Calculated properties

rhombohedral NaRhO2 in #166 (temperature: 300) was studied in Boltzmann equation in PET-MAD, on a structure that the potential relaxed and DFT didn't, where its average lattice thermal conductivity at 300 K from the Boltzmann transport equation with a machine-learned potential equals 37.24 W/(m·K), its phonon thermal conductivity in the direction of highest conductivity at 300 K from Boltzmann transport calculations with an ML potential equals 50.69 W/(m·K), its lattice thermal conductivity along the least conductive direction at 300 K (BTE, machine-learned potential) equals 10.32 W/(m·K), its ratio of κL along the most conductive direction to that along the least conductive at 300 K (Boltzmann transport, ML interatomic potential) equals 4.91, its orientation-averaged phonon thermal conductivity at 300 K excluding phonon-isotope scattering (BTE with MLIP force constants) equals 37.26 W/(m·K) and its MLIP-predicted mean relative line width of the phonon modes at 300 K from the Peierls-Boltzmann equation equals 1.2 %.
Within Boltzmann equation in PET-MAD, on a structure that the potential relaxed and DFT didn't, rhombohedral CsGa(SeO3)2 in #166 (temperature: 300) is found to have an average lattice thermal conductivity at 300 K from the Boltzmann transport equation with a machine-learned potential of 2.80 W/(m·K), a phonon thermal conductivity in the direction of highest conductivity at 300 K from Boltzmann transport calculations with an ML potential of 3.73 W/(m·K), a lattice thermal conductivity along the least conductive direction at 300 K (BTE, machine-learned potential) of 0.95 W/(m·K), a ratio of κL along the most conductive direction to that along the least conductive at 300 K (Boltzmann transport, ML interatomic potential) of 3.92, an orientation-averaged phonon thermal conductivity at 300 K excluding phonon-isotope scattering (BTE with MLIP force constants) of 2.83 W/(m·K) and a MLIP-predicted mean relative line width of the phonon modes at 300 K from the Peierls-Boltzmann equation of 3.1 %.
tetragonal Y2O2Te in #139 (temperature: 300) was studied in Boltzmann equation in PET-MAD, on a structure that the potential relaxed and DFT didn't, where its average lattice thermal conductivity at 300 K from the Boltzmann transport equation with a machine-learned potential equals 10.73 W/(m·K), its phonon thermal conductivity in the direction of highest conductivity at 300 K from Boltzmann transport calculations with an ML potential equals 13.58 W/(m·K), its lattice thermal conductivity along the least conductive direction at 300 K (BTE, machine-learned potential) equals 5.04 W/(m·K), its ratio of κL along the most conductive direction to that along the least conductive at 300 K (Boltzmann transport, ML interatomic potential) equals 2.70, its orientation-averaged phonon thermal conductivity at 300 K excluding phonon-isotope scattering (BTE with MLIP force constants) equals 10.93 W/(m·K) and its MLIP-predicted mean relative line width of the phonon modes at 300 K from the Peierls-Boltzmann equation equals 1.3 %.
NaBaP in F-43m (temperature: 300, grain: 50) was studied in Boltzmann equation in PET-MAD, on a structure that the potential relaxed and DFT didn't, where its average lattice thermal conductivity at 300 K from the Boltzmann transport equation with a machine-learned potential equals 3.05 W/(m·K), its phonon thermal conductivity in the direction of highest conductivity at 300 K from Boltzmann transport calculations with an ML potential equals 3.05 W/(m·K), its lattice thermal conductivity along the least conductive direction at 300 K (BTE, machine-learned potential) equals 3.05 W/(m·K), its ratio of κL along the most conductive direction to that along the least conductive at 300 K (Boltzmann transport, ML interatomic potential) equals 1.00, its orientation-averaged phonon thermal conductivity at 300 K excluding phonon-isotope scattering (BTE with MLIP force constants) equals 3.06 W/(m·K) and its MLIP-predicted mean relative line width of the phonon modes at 300 K from the Peierls-Boltzmann equation equals 3.6 %.
Within Boltzmann equation in PET-MAD, on a structure that the potential relaxed and DFT didn't, hexagonal YMg2ZnN3 in #194 (temperature: 300) is found to have an average lattice thermal conductivity at 300 K from the Boltzmann transport equation with a machine-learned potential of 13.17 W/(m·K), a phonon thermal conductivity in the direction of highest conductivity at 300 K from Boltzmann transport calculations with an ML potential of 14.95 W/(m·K), a lattice thermal conductivity along the least conductive direction at 300 K (BTE, machine-learned potential) of 9.63 W/(m·K), a ratio of κL along the most conductive direction to that along the least conductive at 300 K (Boltzmann transport, ML interatomic potential) of 1.55, an orientation-averaged phonon thermal conductivity at 300 K excluding phonon-isotope scattering (BTE with MLIP force constants) of 13.84 W/(m·K) and a MLIP-predicted mean relative line width of the phonon modes at 300 K from the Peierls-Boltzmann equation of 1.2 %.
Ba2RhTaO6 in Fm-3m (temperature: 300) was studied in Boltzmann equation in PET-MAD (on a structure that the potential relaxed and DFT didn't), where its average lattice thermal conductivity at 300 K from the Boltzmann transport equation with a machine-learned potential equals 9.00 W/(m·K), its phonon thermal conductivity in the direction of highest conductivity at 300 K from Boltzmann transport calculations with an ML potential equals 9.00 W/(m·K), its lattice thermal conductivity along the least conductive direction at 300 K (BTE, machine-learned potential) equals 9.00 W/(m·K), its ratio of κL along the most conductive direction to that along the least conductive at 300 K (Boltzmann transport, ML interatomic potential) equals 1.00, its orientation-averaged phonon thermal conductivity at 300 K excluding phonon-isotope scattering (BTE with MLIP force constants) equals 9.10 W/(m·K) and its MLIP-predicted mean relative line width of the phonon modes at 300 K from the Peierls-Boltzmann equation equals 1.5 %.
trigonal PbAs2O6 in #162 (temperature: 300) was studied in Boltzmann equation in PET-MAD, on a structure that the potential relaxed and DFT didn't, where its average lattice thermal conductivity at 300 K from the Boltzmann transport equation with a machine-learned potential equals 7.80 W/(m·K), its phonon thermal conductivity in the direction of highest conductivity at 300 K from Boltzmann transport calculations with an ML potential equals 10.17 W/(m·K), its lattice thermal conductivity along the least conductive direction at 300 K (BTE, machine-learned potential) equals 3.05 W/(m·K), its ratio of κL along the most conductive direction to that along the least conductive at 300 K (Boltzmann transport, ML interatomic potential) equals 3.33, its orientation-averaged phonon thermal conductivity at 300 K excluding phonon-isotope scattering (BTE with MLIP force constants) equals 7.82 W/(m·K) and its MLIP-predicted mean relative line width of the phonon modes at 300 K from the Peierls-Boltzmann equation equals 1.2 %.
Li2ZnMo2N4 in P-3m1 (temperature: 300) was studied in Boltzmann equation in PET-MAD, on a structure that the potential relaxed and DFT didn't, where its average lattice thermal conductivity at 300 K from the Boltzmann transport equation with a machine-learned potential equals 25.68 W/(m·K), its phonon thermal conductivity in the direction of highest conductivity at 300 K from Boltzmann transport calculations with an ML potential equals 37.01 W/(m·K), its lattice thermal conductivity along the least conductive direction at 300 K (BTE, machine-learned potential) equals 3.01 W/(m·K), its ratio of κL along the most conductive direction to that along the least conductive at 300 K (Boltzmann transport, ML interatomic potential) equals 12.28, its orientation-averaged phonon thermal conductivity at 300 K excluding phonon-isotope scattering (BTE with MLIP force constants) equals 30.08 W/(m·K) and its MLIP-predicted mean relative line width of the phonon modes at 300 K from the Peierls-Boltzmann equation equals 0.5 %.
LaAuO3 in Pnma (temperature: 300) was studied in Boltzmann equation in PET-MAD, on a structure that the potential relaxed and DFT didn't, where its average lattice thermal conductivity at 300 K from the Boltzmann transport equation with a machine-learned potential equals 5.49 W/(m·K), its phonon thermal conductivity in the direction of highest conductivity at 300 K from Boltzmann transport calculations with an ML potential equals 8.70 W/(m·K), its lattice thermal conductivity along the least conductive direction at 300 K (BTE, machine-learned potential) equals 2.66 W/(m·K), its ratio of κL along the most conductive direction to that along the least conductive at 300 K (Boltzmann transport, ML interatomic potential) equals 3.27, its orientation-averaged phonon thermal conductivity at 300 K excluding phonon-isotope scattering (BTE with MLIP force constants) equals 5.50 W/(m·K) and its MLIP-predicted mean relative line width of the phonon modes at 300 K from the Peierls-Boltzmann equation equals 1.8 %.
Within Boltzmann equation in PET-MAD, on a structure that the potential relaxed and DFT didn't, Tl2Cu2TiSe4 in P42/mcm (temperature: 300) is found to have an average lattice thermal conductivity at 300 K from the Boltzmann transport equation with a machine-learned potential of 0.44 W/(m·K), a phonon thermal conductivity in the direction of highest conductivity at 300 K from Boltzmann transport calculations with an ML potential of 0.57 W/(m·K), a lattice thermal conductivity along the least conductive direction at 300 K (BTE, machine-learned potential) of 0.19 W/(m·K), a ratio of κL along the most conductive direction to that along the least conductive at 300 K (Boltzmann transport, ML interatomic potential) of 2.94, an orientation-averaged phonon thermal conductivity at 300 K excluding phonon-isotope scattering (BTE with MLIP force constants) of 0.45 W/(m·K) and a MLIP-predicted mean relative line width of the phonon modes at 300 K from the Peierls-Boltzmann equation of 7.8 %.
cubic Rb4Al3Ge3O12Br in #218 (temperature: 300) was studied in Boltzmann equation in PET-MAD, on a structure that the potential relaxed and DFT didn't, where its average lattice thermal conductivity at 300 K from the Boltzmann transport equation with a machine-learned potential equals 1.15 W/(m·K), its phonon thermal conductivity in the direction of highest conductivity at 300 K from Boltzmann transport calculations with an ML potential equals 1.15 W/(m·K), its lattice thermal conductivity along the least conductive direction at 300 K (BTE, machine-learned potential) equals 1.15 W/(m·K), its ratio of κL along the most conductive direction to that along the least conductive at 300 K (Boltzmann transport, ML interatomic potential) equals 1.00, its orientation-averaged phonon thermal conductivity at 300 K excluding phonon-isotope scattering (BTE with MLIP force constants) equals 1.15 W/(m·K) and its MLIP-predicted mean relative line width of the phonon modes at 300 K from the Peierls-Boltzmann equation equals 5.4 %.
monoclinic LiCuO2 in #12 (temperature: 300) was studied in Boltzmann equation in PET-OMAD (on a structure that the potential relaxed and DFT didn't), where its average lattice thermal conductivity at 300 K from the Boltzmann transport equation with a machine-learned potential equals 13.00 W/(m·K), its phonon thermal conductivity in the direction of highest conductivity at 300 K from Boltzmann transport calculations with an ML potential equals 28.10 W/(m·K), its lattice thermal conductivity along the least conductive direction at 300 K (BTE, machine-learned potential) equals 4.80 W/(m·K), its ratio of κL along the most conductive direction to that along the least conductive at 300 K (Boltzmann transport, ML interatomic potential) equals 5.82, its orientation-averaged phonon thermal conductivity at 300 K excluding phonon-isotope scattering (BTE with MLIP force constants) equals 13.20 W/(m·K) and its MLIP-predicted mean relative line width of the phonon modes at 300 K from the Peierls-Boltzmann equation equals 4.1 %.
tetragonal ZrGe2PoO8 in #82 (temperature: 300) was studied in Boltzmann equation in PET-MAD (on a structure that the potential relaxed and DFT didn't), where its average lattice thermal conductivity at 300 K from the Boltzmann transport equation with a machine-learned potential equals 4.50 W/(m·K), its phonon thermal conductivity in the direction of highest conductivity at 300 K from Boltzmann transport calculations with an ML potential equals 5.10 W/(m·K), its lattice thermal conductivity along the least conductive direction at 300 K (BTE, machine-learned potential) equals 3.30 W/(m·K), its ratio of κL along the most conductive direction to that along the least conductive at 300 K (Boltzmann transport, ML interatomic potential) equals 1.55, its orientation-averaged phonon thermal conductivity at 300 K excluding phonon-isotope scattering (BTE with MLIP force constants) equals 4.50 W/(m·K) and its MLIP-predicted mean relative line width of the phonon modes at 300 K from the Peierls-Boltzmann equation equals 1.9 %.
Within Boltzmann equation in PET-MAD, on a structure that the potential relaxed and DFT didn't, Cs3NaGe4 in Cmcm (temperature: 300) is found to have an average lattice thermal conductivity at 300 K from the Boltzmann transport equation with a machine-learned potential of 0.41 W/(m·K), a phonon thermal conductivity in the direction of highest conductivity at 300 K from Boltzmann transport calculations with an ML potential of 0.46 W/(m·K), a lattice thermal conductivity along the least conductive direction at 300 K (BTE, machine-learned potential) of 0.38 W/(m·K), a ratio of κL along the most conductive direction to that along the least conductive at 300 K (Boltzmann transport, ML interatomic potential) of 1.20, an orientation-averaged phonon thermal conductivity at 300 K excluding phonon-isotope scattering (BTE with MLIP force constants) of 0.41 W/(m·K) and a MLIP-predicted mean relative line width of the phonon modes at 300 K from the Peierls-Boltzmann equation of 4.6 %.
CaPtRh2O6 in C2/m (temperature: 300) was studied in Boltzmann equation in PET-MAD, on a structure that the potential relaxed and DFT didn't, where its average lattice thermal conductivity at 300 K from the Boltzmann transport equation with a machine-learned potential equals 21.33 W/(m·K), its phonon thermal conductivity in the direction of highest conductivity at 300 K from Boltzmann transport calculations with an ML potential equals 33.70 W/(m·K), its lattice thermal conductivity along the least conductive direction at 300 K (BTE, machine-learned potential) equals 4.37 W/(m·K), its ratio of κL along the most conductive direction to that along the least conductive at 300 K (Boltzmann transport, ML interatomic potential) equals 7.71, its orientation-averaged phonon thermal conductivity at 300 K excluding phonon-isotope scattering (BTE with MLIP force constants) equals 21.55 W/(m·K) and its MLIP-predicted mean relative line width of the phonon modes at 300 K from the Peierls-Boltzmann equation equals 0.6 %.
orthorhombic K2Pd3Te4 in #70 (temperature: 300) was studied in Boltzmann equation in PET-OMAD, on a structure that the potential relaxed and DFT didn't, where its average lattice thermal conductivity at 300 K from the Boltzmann transport equation with a machine-learned potential equals 0.29 W/(m·K), its phonon thermal conductivity in the direction of highest conductivity at 300 K from Boltzmann transport calculations with an ML potential equals 0.35 W/(m·K), its lattice thermal conductivity along the least conductive direction at 300 K (BTE, machine-learned potential) equals 0.22 W/(m·K), its ratio of κL along the most conductive direction to that along the least conductive at 300 K (Boltzmann transport, ML interatomic potential) equals 1.56, its orientation-averaged phonon thermal conductivity at 300 K excluding phonon-isotope scattering (BTE with MLIP force constants) equals 0.30 W/(m·K) and its MLIP-predicted mean relative line width of the phonon modes at 300 K from the Peierls-Boltzmann equation equals 7.5 %.